DFT results

* trigonal Sc<sub>2</sub>InN<sub>3</sub> (P-3m1), tin-for-indium substitution, substituted fraction x = 1/8: r2SCAN energy of substitution 0.77 eV
* rhombohedral Sn<sub>2</sub>SbCl (R-3m), sulfur-for-chlorine substitution, substituted fraction x = 1/7: PBE energy of substitution 0.60 eV
* Pb2SnS3 (P21/m), Cu substituting for Pb (site 2 of 2), 1 in 8: PET-OMAD-S (machine-learned potential) energy of substitution 1.04 eV
* trigonal ordered MoS<sub>1.5</sub>Se<sub>0.5</sub> (P3m1), fluorine-for-sulfur substitution (site 2 of 3), substituted fraction x = 1/12: PBE+D3(BJ) energy of substitution 0.04 eV
* trigonal ordered PtSe<sub>1.25</sub>Te<sub>0.75</sub> (P3m1), chlorine-for-tellurium substitution (site 1 of 3), substituted fraction x = 1/9: PBE+D3(BJ) energy of substitution 0.41 eV
* rhombohedral ordered Sn<sub>0.2</sub>Ge<sub>0.2</sub>Si<sub>0.6</sub> (R3m), phosphorus-for-silicon substitution (site 2 of 6), substituted fraction x = 1/18: PET-OMat-S (machine-learned potential) energy of substitution 0.27 eV
* chalcopyrite CuGaSe2 (I-42d), Pb substituting for Cu, under -1.6% of biaxial strain in the (001) plane, 1 in 8: PBE (remark: doubtful: it includes the strain energy of another functional's geometry) energy of substitution 1.84 eV
* tetragonal Y<sub>2</sub>Ti<sub>2</sub>GeSi (P4mm), tin-for-germanium substitution, substituted fraction x = 1/4: PET-OMat-S (machine-learned potential) energy of substitution 0.66 eV